HI* dissociation to H* and I* on the Si-terminated Mo5Si3(110) surface | harmonic transition-state theory on RPBE//rev-vdW-DF2 (remark: the reactant is unbound in this method, so this means little) | log10 of the forward rate constant in s⁻¹ at 200 °C 12.0 | log10 of the forward rate constant in s⁻¹ at 300 °C 12.2 | log10 of the forward rate constant in s⁻¹ at 400 °C 12.3
B-Nb2O5 (space group C2/c), Ba on Nb's site, with the pure elements as reservoirs | HSE06 (remark: a hybrid suits this metal reservoir poorly; not checked against measurements) | formation energy (charge -3, Fermi level at VBM) 12.71 eV
the reaction cyclo[CH2CH2CH2CH2CH2]* → cyclo[CH2CH2CH2CH2CH]* + H* on Al/Ru-terminated RuAl(110) | RPBE//rev-vdW-DF2 (remark: the reactant is unbound in this method, so this means little) | barrier height from the adsorbed reactant to the transition state 0.90 eV
Hf–O bond cleavage in HfF3-OHf(OH)3 (a cluster model of HfO2) by H3PO4 in aqueous solution, plus 3 explicit H2O, etchant conc. 1 M, route beginning with attachment of the incoming group to the metal | LC-ωPBE-D3(BJ)/SMD//B3LYP-D4 (remark: this method missed its lab check; includes the metal's uptake of water; the metal may hold too few waters; forms with a further bridge, which can be much lower, were left out) | free energy of the pre-reaction complex with respect to the isolated reactants at 25 °C -108.4 kJ/mol | Gibbs free energy of the first intermediate (bond intact, new non-water ligand on the metal) relative to the separated reactants at 25 °C -152.9 kJ/mol | ΔG(separated reactants → TS2) at 25 °C (H transfer) -138.4 kJ/mol | relative Gibbs energy ΔG of INT2 (bond uncleaved, incoming non-water group bound to the metal, 25 °C, separated reactants as zero) -165.4 kJ/mol | TS3 free energy vs. free reactants (Hf-O bond rupture, 25 °C) -113.5 kJ/mol | product-complex free energy at 25 °C, referenced to the free reactants -125.5 kJ/mol
gaseous ZrH(vinyl)3, name: hydridotrivinylzirconium | ωB97M-V//ωB97X-D3(BJ) | C 2p weight in the hole orbital created by vertical ionization 64 % | H 1s weight in the hole orbital created by vertical ionization 18 % | Zr 5s weight in the hole orbital created by vertical ionization 8 % | C 2s weight in the hole orbital created by vertical ionization 6 % | RMS radius of the orbital vacated by vertical ionization 2.3 angstrom
amorphous GaZnO_x (Ga/Zn = 5/1), O atom (neighbours Ga at 1.84 Å (which has 4 O), Ga at 1.90 Å (5 O), Ga at 2.05 Å (5 O)), sample 8, generated by quenching, no defect introduced, smeared by 1 eV, energy axis anchored to the peak position measured for ZnO | r2SCAN with half a core hole (remark: such values missed their lab check; a learned potential made the glass) | oxygen K-edge photoabsorption onset (defined by σ reaching 0.25 Mb) 532.52 eV | O K-edge absorption centroid position in the 528–548 eV window 539.28 eV | location of the 1st of 4 maxima in the O K-edge absorption cross-section 535.4 eV | O K-edge XAS peak position (peak 2 of 4) 540.3 eV | hν at O K-edge XAS peak 3 of 4 542.5 eV | O K-edge NEXAFS peak position (4th of 4) 545.8 eV
orthorhombic Hf0.5Zr0.5O2 between W(001) electrodes with 6.0 more O per nm², interstitial H (0.9 Å outside the electrode's outer plane that the polarization points away from; nearest its centre are H at 0.0 Å, W at 1.9 Å and W at 1.9 Å) in a stack | PBEsol on r2SCAN geometries (remark: atoms' shifts narrowly missed their lab check; one small model of the interface; the stack has a lower, rebuilt form) | O 1s ΔBE due to the defect (initial state, single atom, r = 3.4 Å from the defect centre) -0.03 eV | W 4f ΔBE due to the defect (initial state, single atom, r = 3.5 Å from the defect centre) 0.03 eV | defect-induced initial-state W 4f binding-energy shift averaged over 3 atoms 3.6 Å from the defect center 0.01 eV | O 1s ΔBE due to the defect (initial state, single atom, r = 3.7 Å from the defect centre) 0.01 eV
non-crystalline In–Ga–Zn oxide with [In]:[Ga]:[Zn] = 3:1:1, O atom (bonded to 2 In, 1 Ga and 1 Zn; 2.55 Å from the defect) at an O vacancy with one H 2.9 Å away (charge -1; as H on metal; the missing O was bonded to 2 In, 1 Ga and 1 Zn; the metals nearest to the vacant site are Ga at 1.4 Å, In at 2.0 Å, In at 2.2 Å, Zn at 2.4 Å and Ga at 3.2 Å) | LAK on r2SCAN geometries (remark: such values missed their lab check; a learned potential made the glass; the structure isn't a minimum in HSE06; it may ionize in a larger cell; metals trap two of the electrons, and in HSE06 such forms are almost never as stable as charge +1) | C_Q(¹⁷O) 2.28 MHz
clean Ru(0001), ordered monolayer of the phosphonic acid C18H39O3P (R-PO(OH)2 → RPO3* + H2, R = octadecyl), 3.97 molecules per square nanometre, with 1 in the computational cell | optB88-vdW on rev-vdW-DF2 geometries (remark: this kind of calculation missed its lab check; such changes were mostly too negative; noisy by about 0.05 eV) | work function difference (coated minus uncoated) -1.08 eV
orthorhombic HfO2 (space group Pca21), oxygen vacancy paired with a titanium-on-hafnium substitution (VO–TiHf), charge state +1, total spin 1/2, O site with CN = 4 (avg. O–Hf 2.18 Å), point group ≈ C1 | DD-PBE0 on HSE06 geometries (remark: the electron may be partly the host's own) | combined contribution of all hafnium atoms to the net spin magnetisation 0.04 electrons | combined contribution of all oxygen atoms to the net spin magnetisation 0.11 electrons | combined contribution of all titanium atoms to the net spin magnetisation 0.86 electrons
Ta2N (space group P-31m), Ar trapped at a vacancy of Ta | r2SCAN (remark: not checked against measurements; the lowest interstitial has a host atom off its site, which may take a high barrier to reach; in the undisturbed crystal it would dissolve less, bind to vacancies more strongly and perhaps move faster) | log10 of the vacancy-to-host-atom ratio at which half of the argon is trapped at 100 °C -86.4 | log10 of the vacancy-to-host-atom ratio at which half of the argon is trapped at 400 °C -48.0 | log10 of the vacancy-to-host-atom ratio at which half of the argon is trapped at 800 °C -30.2
alpha-Al2O3 (space group R-3c), zirconium-on-aluminum substitution paired with a carbon-on-oxygen substitution (ZrAl–CO), most stable geometry for each charge state | HSE06 (remark: not checked against measurements) | defect relaxation volume in charge state +1 at EF = E_VBM 15.1 Å³ | relaxation volume in charge state +1 with the Fermi level at the conduction band minimum 23.3 Å³ | dΔE_f/dε for (001) in-plane biaxial strain (positive in tension), q = +1, εF = 0 at the VBM -378 meV/% | strain derivative of the defect formation energy for uniaxial stress along [100] (tensile strain positive), charge state +1, EF at the VBM, minimum over defect orientations -158 meV/% | upper limit over orientations of the formation energy vs. tensile strain slope, uniaxial stress along [100], charge +1, Fermi energy at the valence band edge -118 meV/%
cubic RuTi (space group Pm-3m), oxygen hopping between interstitial positions, p(H2O) = p(H2) = 1 bar, assuming a dilute solution and no compound formation | RPBE + harmonic transition-state theory on rescaled r2SCAN geometries and vibrations (remark: not checked against measurements) | common logarithm of the permeability coefficient in atoms per metre per second at 100 °C -17.0 | common logarithm of the permeability coefficient in atoms per metre per second at 400 °C -0.1 | common logarithm of the permeability coefficient in atoms per metre per second at 800 °C 7.8
amorphous InZnO_x (In/Zn = 1/2), O atom (neighbours In at 2.04 Å (which has 5 O), In at 2.10 Å (6 O), In at 2.20 Å (5 O), Zn at 2.40 Å (5 O)), sample 4, generated by quenching, no defect introduced, smeared by 1 eV, energy axis anchored to the peak position measured for ZnO | r2SCAN with a full core hole (remark: such values missed their lab check; a learned potential made the glass) | oxygen K-edge photoabsorption onset (defined by σ reaching 0.25 Mb) 531.10 eV | O K-edge absorption centroid position in the 528–548 eV window 538.51 eV | location of the 1st of 5 maxima in the O K-edge absorption cross-section 533.3 eV | O K-edge XAS peak position (peak 2 of 5) 536.7 eV | hν at O K-edge XAS peak 3 of 5 539.9 eV | O K-edge NEXAFS peak position (4th of 5) 541.3 eV
cubic ordered Mg0.125Zn0.875Se (space group F-43m), rhenium-on-zinc substitution (ReZn), ordered alloy, Wyckoff 4b, NN: 4 Se, d_avg = 2.47 Å, Δμ(Re) = 0 eV, Δμ(Zn) = 0 eV vs. elements | r2SCAN with HSE06 band edges (remark: an unsure finite-size correction; not checked against measurements) | formation energy (charge +3, Fermi level at VBM) 2.23 eV
cubic Y2O3 (space group Ia-3), Co on Y's site, on the Y site with 6 O neighbours at a mean 2.28 Å, net spin 4 μB at charge 0 and 3 μB at charge -1 | DD-r2SCAN (remark: the host also self-traps holes; such values missed their lab check) | vertical PL energy, valence band hole captured by the defect at q = -1 1.44 eV | vertical valence-band-to-defect transition energy, initial charge 0 3.98 eV